Calculated properties

Crystal, Method, Remark, Insulator mass density ρ [g cm⁻³], Relative permittivity of the insulating film at optical frequencies
amorphous Er2Zr2O7 on GaN, DFT-r2SCAN, a learned potential made the glass, 6.945, 4.091
a-TaO1.52N0.65/Si3Ge stack, DFT-r2SCAN, a learned potential made the glass; this method failed its lab check, 7.720, 5.346